First-principles data

Task: estimate the r²SCAN result for SrCaMg [I4mm].
Answer: minimum Ca–Mg interatomic distance 3.44 Å and minimum Sr–Mg interatomic distance 3.64 Å